Simulation summary

We ran HSE on the W-Ru-Ni compound W$_{2}$Ru$_{5}$Ni in Amm2 (+2% isotropic strain within the (001) plane) (remark: doubtful: the average over energy may be far from the value at the Fermi level itself, and can even change the other way) and found that its density of states N(E) averaged over approximately E$_{F}$ ± 0.2 eV is 0.450 states/eV per atom.